Within optB88-vdW//rev-vdW-DF2, H2O* → OH* + H* on Ir(111) precovered with 1.9 hfac nm⁻² (1.61 nm² cell, hfac: hexafluoroacetylacetonate) (remark: the same calculation in rev-vdW-DF2 missed its lab check on clean surfaces' barriers; the layer rearranges into a higher form than its reference, and a lower one may exist; any barrier to entering the layer is left out) is found to have a TS energy vs. gas-phase reactant of 0.23 eV.
Ru(acac)3* ⟶ Ru(CH3C(O)CHC(CH2)O)(acac)2* + H* over Ru(10-15) at a precoverage of 5.9 Al nm⁻² (1.69 nm² cell, acac: acetylacetonate) was studied in optB88-vdW//rev-vdW-DF2 (remark: the same calculation in rev-vdW-DF2 missed its lab check on clean surfaces' barriers), where its TS energy vs. gas-phase reactant equals -2.71 eV.